SiSeS (P21/c, no. 14), B substituting for Si / the study of a defect (r²SCAN+rVV10, against HSE06's band edges) / dopant's formation energy in mid-gap 0.44 eV
Cr4Sn3Sb(PO4)8 (Cm, no. 8) / r²SCAN+U (remark: the magnetic order is undecided) / net magnetic moment 0.3 μB/atom
TaMoTe4 (Pmn21, no. 31) / vdW-DF-cx / density 8.63 g/cm³ / energy above competing phases 3 meV/atom / states at Fermi level 0.38 per eV per atom
Ba15SrZr4Ti12O48 (R3m, no. 160) / HSE06 hybrid DFT / calculated band gap with spin-orbit coupling 4.24 eV / density 6.00 g/cm³ / energy above competing phases 2 meV/atom